At the DFT-r2SCAN level, the (21-30) facet of barium niobium sulfide BaNbS₃ [P6₃/mmc, #194] shows a work function of 3.94 eV.

According to r²SCAN, static, by perturbation theory, Ra3TiTa4O15 [Pc] has a static d for like polarisations in the best direction of 10.97 pm/V and a powder's static d of 6.40 pm/V.

At the phonons at Γ and the response to a field (r²SCAN) level, the tin niobium oxide SnNb₂O₆ [C2/c, #15] shows a static permittivity, as AMSET was given it of 105.2 and a polar phonon's effective energy of 62 meV.

At the r²SCAN with the coupling to phonons level, Ti4ON3 [Pm-3m] shows a Sommerfeld coefficient γ in r2SCAN, with any correction for spin-orbit coupling of 19.45 mJ/(mol K²).

Experiment gives SiZr (Pnma) a resistivity of 49.4 μΩ cm (B27). At the phonons alone in r²SCAN, at 300 K level, α-SiZr shows a mean free path of electrons at 300 K in r2SCAN, with any correction for spin-orbit coupling of 16.7 nm and a phonon-limited resistivity at 300 K of 19.82 μΩ cm.

According to DFT-HSE06, AlO₇SbSr₃ [I4mm, #107] has a calculated least direct gap of 3.72 eV, a density of 5.52 g/cm³ and an energy above competing phases of 56 meV/atom.

According to DFT-r2SCAN, the (111) surface of Zr2Si [I4/mcm] has a surface energy of 2.20 J/m2.

According to DFT-r2SCAN, Tb₃Ir₃Ga₈ intermetallic [Immm, #71] has a shear modulus of 62 GPa and a Young's modulus of 157 GPa.

According to DFT-r2SCAN, tetragonal CsO₄Re [I4₁/a, #88] has a shear modulus of 7 GPa and a Young's modulus of 18 GPa.

At the DFT-r2SCAN level, the scandium zirconium nitride ScZr₅N₆ [C2/m, #12] shows a calculated band gap of 0.00 eV.

At the PBEsol, with the gap widened to HSE06's level, the indium aluminum antimonide InAl₃Sb₄ [P-43m, #215] shows an electronic permittivity with the gap widened to HSE06's of 11.1 and a static permittivity with the gap widened to HSE06's of 12.6.

At the r²SCAN+U+rVV10 level, Li3As [P63/mmc] shows a lattice thermal conductivity along a at 300 K by the Boltzmann equation in r2SCAN+U of 3.53 W/(m K), a lattice thermal conductivity along b at 300 K by the Boltzmann equation in r2SCAN+U of 3.53 W/(m K), a lattice thermal conductivity along c at 300 K by the Boltzmann equation in r2SCAN+U of 3.38 W/(m K), a share of the heat-carrying phonons' scattering that is by four-phonon collisions at 300 K by the Boltzmann equation in r2SCAN+U of 11.3 %, a free path beyond which half of the heat is carried at 300 K by the Boltzmann equation in r2SCAN+U of 15.1 nm and a mean lattice thermal conductivity with one isotope of each element at 300 K by the Boltzmann equation in r2SCAN+U of 3.50 W/(m K).

At the DFT-r2SCAN level, the tin selenide Sn₃Se₄ [R-3m, #166] shows a bulk modulus of 28 GPa.

At the r²SCAN+rVV10 level, the sodium zinc phosphide Na₄ZnP₂ [R-3m, #166] shows a density of 2.12 g/cm³, an energy above competing phases of 19 meV/atom and a cohesive energy of 2.39 eV/atom.

According to r²SCAN+rVV10, C₄CuK₃N₄ [R3c, #161] has a net magnetic moment of 0.00 μB/atom.

According to DFT-r2SCAN, the (20-1) facet of zirconium platinum silicide Zr₂PtSi₂ [C2/m, #12] has a work function of 3.33 eV.

At the DFT-PBEsol level, MgPd5Te [P4/mmm] (wavelength: 633, thickness: 10) shows a yellowness b* of 5, a chroma C* of 4.9, a share of sunlight that a flat surface absorbs of 34 %, a transmittance of daylight through a film 10 nm thick of 22 %, a width of the hyperbolic range of photon energy of 0.00 eV and a contrast of the reflectance between polarisations at 633 nm of 5 points.

According to AMSET without the carriers' screening of phonons (r²SCAN's bands fitted to HSE06's, with spin-orbit coupling), antiperovskite Mg₃NSb has a share of polar phonons in the pure crystal's scattering of holes at 600 K of 98 %, a ratio of the best axis's peak power factor with holes at 600 K by AMSET to the worst axis's at that doping of 1.0, a peak power factor with holes at 600 K by AMSET along the best axis of 9.4 μW/(cm K²), a conductivity with 10¹⁹ holes per cm³ at 600 K by AMSET of 55 S/cm and a mobility with 10¹⁹ holes per cm³ at 600 K by AMSET of 34 cm²/(V s).

At the r²SCAN+rVV10 level, IrP3O9 [P-1] shows a formation energy of -1.96 eV/atom.

According to DFT-r2SCAN, the GeMg₂O₄(11-21) surface [P-3m1, #164] (remark: may be polar) has a surface energy of 1.69 J/m2.

According to DFT-HSE06, the barium niobium oxide Ba₄Nb₂O₉ [P6₃/m, #176] has a volume of 17.6 Å³/atom.

According to DFT-PBEsol, AcHgTl [P63mc] has a volume of 29.5 Å³/atom.

As measured, ZnInGaO4 (R-3m) has a band gap of 3.5 eV (single crystal). At the r²SCANh level, ZnInGaO4 [R3m] shows a calculated band gap of 2.73 eV.

At the DFT-HSE06 level, monoclinic N2O4 [P21/c] shows a calculated band gap of 4.20 eV.

According to DFT-r2SCAN, MnP-type PW [Pnma, #62] has a formation energy of -0.39 eV/atom.

At the Boltzmann equation in the hybrid HSE06 level, AsCa₂I [R-3m, #166] shows a share of the lattice thermal conductivity that is tunnelling between modes in HSE06 at 300 K of 4.30 %, a ratio of the best direction's lattice thermal conductivity to the worst's at 300 K by the Boltzmann equation in HSE06 of 2.07, a lattice thermal conductivity in its worst direction at 300 K by the Boltzmann equation in HSE06 of 1.02 W/(m K), a mean width of the phonons, as a share of their frequency, in HSE06 at 300 K of 2.5 % and a mean lattice thermal conductivity at 300 K by the Boltzmann equation in HSE06 of 1.75 W/(m K).

At the perturbation theory (r²SCAN) level, Ag₂MgSe₄Si [Pc, #7] (temperature: 600, bands: hse06, carriers: electrons, doping: 19) shows an electronic permittivity, as AMSET was given it of 6.0.

At the DFT-HSE06 level, Bi2MgTiO6 [R3] (temperature: 300) shows a lattice thermal conductivity along c at 300 K by the Boltzmann equation in HSE06 of 2.21 W/(m K).

According to DFT-r2SCAN, PtAg₃ intermetallic [Pmmm, #47] has a formation energy of -0.02 eV/atom.

At the DFT-r2SCAN level, the orthorhombic GeNi(111) surface [Pnma, #62] (spin-paired calculation) shows a work function of 4.66 eV.

At the DFT-r2SCAN level, V₇Co intermetallic [Im-3m, #229] shows a volume of 12.8 Å³/atom.

At the r²SCAN+rVV10 level, Cd₃STe₂ [P3m1, #156] shows a formation energy of -0.56 eV/atom.